InGaZnO$_{4}$ in the amorphous phase, O atom (neighbours Ga at 1.89 Å (which has 5 O), In at 2.07 Å (6 O), In at 2.28 Å (6 O), In at 2.52 Å (6 O)), pristine structure from quench run 1, 1 eV line broadening, absolute energy scale set by the measured peak of ZnO by r2SCAN with a full core hole (remark: such values missed their lab check; a learned potential made the glass) → O K-edge XANES onset energy at σ = 0.25 Mb 531.78 eV, normalized first moment of the O K-edge XAS spectrum over 528–548 eV 538.51 eV, energy of the 1st of 3 peaks in the oxygen K-edge X-ray absorption spectrum 533.2 eV, O K-edge absorption peak energy (2nd of 3 peaks) 537.4 eV, O K-edge photoabsorption peak location (no. 3 of 3) 540.4 eV
amorphous oxide of In and Zn in the atomic ratio 1:1, O atom (neighbours Zn at 1.91 Å (which has 4 O), Zn at 1.95 Å (4 O), In at 2.09 Å (6 O)), pristine structure from quench run 2, 1 eV line broadening, absolute energy scale set by the measured peak of ZnO by r2SCAN with a full core hole (remark: such values missed their lab check; a learned potential made the glass) → O K-edge XANES onset energy at σ = 0.25 Mb 531.27 eV, normalized first moment of the O K-edge XAS spectrum over 528–548 eV 538.46 eV, energy of the 1st of 3 peaks in the oxygen K-edge X-ray absorption spectrum 533.3 eV, O K-edge absorption peak energy (2nd of 3 peaks) 537.4 eV, O K-edge photoabsorption peak location (no. 3 of 3) 546.9 eV
amorphous multicomponent oxide with In, Ga and Zn cations in a mole ratio of 1:3:2, O atom (neighbours Ga at 1.86 Å (which has 4 O), Ga at 1.88 Å (4 O), Ga at 1.89 Å (4 O)), pristine structure from quench run 4, 1 eV line broadening, absolute energy scale set by the measured peak of ZnO by r2SCAN with half a core hole (remark: such values missed their lab check; a learned potential made the glass) → O K-edge XANES onset energy at σ = 0.25 Mb 533.35 eV, normalized first moment of the O K-edge XAS spectrum over 528–548 eV 539.36 eV, position of the only O K-edge absorption peak 538.0 eV
amorphous multicomponent oxide with In, Ga and Zn cations in a mole ratio of 2:1:2, mean spectrum of 8 random O atoms, pristine structure from quench run 4, 1 eV line broadening, absolute energy scale set by the measured peak of ZnO by LAK with a full core hole on r2SCAN geometries (remark: such values missed their lab check; a learned potential made the glass) → O K-edge XANES onset energy at σ = 0.25 Mb 531.74 eV, normalized first moment of the O K-edge XAS spectrum over 528–548 eV 538.39 eV, energy of the 1st of 2 peaks in the oxygen K-edge X-ray absorption spectrum 534.2 eV, O K-edge absorption peak energy (2nd of 2 peaks) 537.9 eV
amorphous multicomponent oxide with In, Ga and Zn cations in a mole ratio of 1:3:6, O atom (of a hydroxyl; neighbours Zn at 2.04 Å (which has 5 O), Zn at 2.09 Å (4 O), In at 2.15 Å (6 O); H at 1.028 Å; 1.03 Å from the defect) at interstitial H (charge +1; as a hydroxyl; nearest metals Zn at 2.5 Å, Zn at 2.7 Å, In at 2.7 Å, Zn at 2.7 Å and Ga at 2.8 Å), 1 eV broadening, energies calibrated against the measured ZnO peak by LAK with a full core hole on r2SCAN geometries (remark: such values missed their lab check; a learned potential made the glass; includes a lasting rearrangement of the glass) → O K-edge XANES onset energy at σ = 0.25 Mb 533.20 eV, normalized first moment of the O K-edge XAS spectrum over 528–548 eV 539.73 eV, position of the only O K-edge absorption peak 539.5 eV
amorphous multicomponent oxide with In, Ga and Zn cations in a mole ratio of 2:2:1, O atom (neighbours Ga at 1.87 Å (which has 4 O), Ga at 1.88 Å (4 O), Zn at 2.10 Å (5 O)), pristine structure from quench run 2, 1 eV line broadening, absolute energy scale set by the measured peak of ZnO by r2SCAN with half a core hole (remark: such values missed their lab check; a learned potential made the glass) → O K-edge XANES onset energy at σ = 0.25 Mb 532.32 eV, normalized first moment of the O K-edge XAS spectrum over 528–548 eV 538.97 eV, energy of the 1st of 3 peaks in the oxygen K-edge X-ray absorption spectrum 534.9 eV, O K-edge absorption peak energy (2nd of 3 peaks) 538.3 eV, O K-edge photoabsorption peak location (no. 3 of 3) 540.8 eV
amorphous In-Ga oxide (In:Ga = 1:1), O atom (neighbours Ga at 1.86 Å (which has 5 O), Ga at 1.86 Å (4 O), In at 2.26 Å (6 O), In at 2.53 Å (7 O)), defect-free, quenched sample 4, 1 eV broadening, energy scale calibrated to ZnO's measured peak by LAK with a full core hole on r2SCAN geometries (remark: such values missed their lab check; a learned potential made the glass) → O K-edge XANES onset energy at σ = 0.25 Mb 532.50 eV, normalized first moment of the O K-edge XAS spectrum over 528–548 eV 538.75 eV, energy of the 1st of 3 peaks in the oxygen K-edge X-ray absorption spectrum 534.5 eV, O K-edge absorption peak energy (2nd of 3 peaks) 535.9 eV, O K-edge photoabsorption peak location (no. 3 of 3) 541.6 eV
amorphous In2O3, O atom (neighbours In at 2.09 Å (which has 6 O), In at 2.09 Å (5 O), In at 2.23 Å (5 O); 3.59 Å from the defect) at an O vacancy (charge +2; the missing O was bonded to 3 In; nearest metals In at 2.5 Å, In at 2.9 Å, In at 3.2 Å, In at 3.6 Å and In at 3.8 Å), 1 eV broadening, energy scale calibrated to ZnO's measured peak by r2SCAN with half a core hole (remark: such values missed their lab check; a learned potential made the glass; includes a lasting rearrangement of the glass) → O K-edge XANES onset energy at σ = 0.25 Mb 531.06 eV, normalized first moment of the O K-edge XAS spectrum over 528–548 eV 538.22 eV, energy of the 1st of 4 peaks in the oxygen K-edge X-ray absorption spectrum 532.9 eV, O K-edge absorption peak energy (2nd of 4 peaks) 537.5 eV, O K-edge photoabsorption peak location (no. 3 of 4) 540.0 eV, X-ray absorption peak energy E$_{p}$ (O K edge, 4th of 4 peaks) 545.0 eV
amorphous multicomponent oxide with In, Ga and Zn cations in a mole ratio of 10:1:1, O atom (neighbours Zn at 1.99 Å (which has 4 O), Zn at 2.07 Å (5 O), In at 2.13 Å (4 O), In at 2.16 Å (4 O); 2.43 Å from the defect) at an O vacancy (charge 0; the missing O was bonded to 4 In; nearest metals In at 2.0 Å, In at 2.0 Å, In at 2.5 Å, In at 3.0 Å and Zn at 3.4 Å), 1 eV broadening, energies calibrated against the measured ZnO peak by LAK with a full core hole on r2SCAN geometries (remark: such values missed their lab check; a learned potential made the glass; it may ionize in a larger cell) → O K-edge XANES onset energy at σ = 0.25 Mb 531.27 eV, normalized first moment of the O K-edge XAS spectrum over 528–548 eV 538.16 eV, energy of the 1st of 3 peaks in the oxygen K-edge X-ray absorption spectrum 534.1 eV, O K-edge absorption peak energy (2nd of 3 peaks) 535.9 eV, O K-edge photoabsorption peak location (no. 3 of 3) 542.8 eV
amorphous In-Ga-Zn oxide (In:Ga:Zn = 1:2:1), O atom (of a hydroxyl; neighbours Ga at 1.87 Å (which has 4 O), In at 2.21 Å (6 O), Zn at 2.30 Å (5 O); H at 0.977 Å; 0.98 Å from the defect) at interstitial H (charge +1; as a hydroxyl; nearest metals Ga at 2.4 Å, Zn at 2.7 Å, In at 2.7 Å, Ga at 2.8 Å and In at 3.0 Å), 1 eV broadening, energy scale calibrated to ZnO's measured peak by r2SCAN with half a core hole (remark: such values missed their lab check; a learned potential made the glass) → O K-edge XANES onset energy at σ = 0.25 Mb 534.75 eV, normalized first moment of the O K-edge XAS spectrum over 528–548 eV 540.26 eV, energy of the 1st of 2 peaks in the oxygen K-edge X-ray absorption spectrum 538.9 eV, O K-edge absorption peak energy (2nd of 2 peaks) 541.4 eV
amorphous multicomponent oxide with In, Ga and Zn cations in a mole ratio of 4:1:1, O atom (neighbours Zn at 1.94 Å (which has 5 O), In at 2.10 Å (6 O), In at 2.19 Å (6 O), In at 2.27 Å (6 O)), pristine structure from quench run 4, 1 eV line broadening, absolute energy scale set by the measured peak of ZnO by LAK with a full core hole on r2SCAN geometries (remark: such values missed their lab check; a learned potential made the glass) → O K-edge XANES onset energy at σ = 0.25 Mb 531.97 eV, normalized first moment of the O K-edge XAS spectrum over 528–548 eV 538.43 eV, energy of the 1st of 2 peaks in the oxygen K-edge X-ray absorption spectrum 533.8 eV, O K-edge absorption peak energy (2nd of 2 peaks) 538.5 eV
amorphous oxide of In and Zn in the atomic ratio 1:3, O atom (neighbours Zn at 1.96 Å (which has 4 O), Zn at 1.99 Å (4 O), Zn at 2.06 Å (5 O), In at 2.12 Å (5 O)), pristine structure from quench run 2, 1 eV line broadening, absolute energy scale set by the measured peak of ZnO by LAK with a full core hole on r2SCAN geometries (remark: such values missed their lab check; a learned potential made the glass) → O K-edge XANES onset energy at σ = 0.25 Mb 531.59 eV, normalized first moment of the O K-edge XAS spectrum over 528–548 eV 538.55 eV, energy of the 1st of 2 peaks in the oxygen K-edge X-ray absorption spectrum 535.2 eV, O K-edge absorption peak energy (2nd of 2 peaks) 540.3 eV
amorphous multicomponent oxide with In, Ga and Zn cations in a mole ratio of 5:1:3, O atom (neighbours In at 2.09 Å (which has 6 O), In at 2.11 Å (6 O), In at 2.24 Å (6 O), In at 2.25 Å (6 O)), pristine structure from quench run 1, 1 eV line broadening, absolute energy scale set by the measured peak of ZnO by r2SCAN with a full core hole (remark: such values missed their lab check; a learned potential made the glass) → O K-edge XANES onset energy at σ = 0.25 Mb 531.62 eV, normalized first moment of the O K-edge XAS spectrum over 528–548 eV 538.58 eV, energy of the 1st of 3 peaks in the oxygen K-edge X-ray absorption spectrum 533.1 eV, O K-edge absorption peak energy (2nd of 3 peaks) 538.0 eV, O K-edge photoabsorption peak location (no. 3 of 3) 541.5 eV
amorphous multicomponent oxide with In, Ga and Zn cations in a mole ratio of 3:1:1, O atom (neighbours Ga at 1.84 Å (which has 4 O), Zn at 2.04 Å (4 O), Zn at 2.07 Å (5 O), In at 2.15 Å (6 O)), pristine structure from quench run 2, 1 eV line broadening, absolute energy scale set by the measured peak of ZnO by r2SCAN with half a core hole (remark: such values missed their lab check; a learned potential made the glass) → O K-edge XANES onset energy at σ = 0.25 Mb 532.76 eV, normalized first moment of the O K-edge XAS spectrum over 528–548 eV 538.95 eV, energy of the 1st of 2 peaks in the oxygen K-edge X-ray absorption spectrum 534.8 eV, O K-edge absorption peak energy (2nd of 2 peaks) 537.8 eV
amorphous multicomponent oxide with In, Ga and Zn cations in a mole ratio of 2:1:1, O atom (neighbours Zn at 2.04 Å (which has 4 O), In at 2.18 Å (5 O), In at 2.20 Å (5 O), In at 2.25 Å (6 O)), pristine structure from quench run 3, 1 eV line broadening, absolute energy scale set by the measured peak of ZnO by r2SCAN with a full core hole (remark: such values missed their lab check; a learned potential made the glass) → O K-edge XANES onset energy at σ = 0.25 Mb 531.60 eV, normalized first moment of the O K-edge XAS spectrum over 528–548 eV 538.16 eV, energy of the 1st of 2 peaks in the oxygen K-edge X-ray absorption spectrum 533.9 eV, O K-edge absorption peak energy (2nd of 2 peaks) 537.2 eV
amorphous In-Ga-Zn oxide (In:Ga:Zn = 1:1:2), mean spectrum of 8 random O atoms, defect-free, quenched sample 2, 1 eV broadening, energy scale calibrated to ZnO's measured peak by r2SCAN with a full core hole (remark: such values missed their lab check; a learned potential made the glass) → O K-edge XANES onset energy at σ = 0.25 Mb 531.91 eV, normalized first moment of the O K-edge XAS spectrum over 528–548 eV 538.48 eV, position of the only O K-edge absorption peak 534.4 eV